Computed values

Within DFT-r2SCAN, La3ScIn4 (space group P4/mmm) is found to have a Sc–In nearest-neighbor distance of 3.11 Å and a La–In nearest-neighbor distance of 3.41 Å.
Rb3Ac2BiS6 (space group C2/m) was studied in r²SCAN+rVV10, where its Bi–S nearest-neighbor distance equals 2.88 Å, its Ac–S nearest-neighbor distance equals 2.99 Å and its Rb–S nearest-neighbor distance equals 3.33 Å.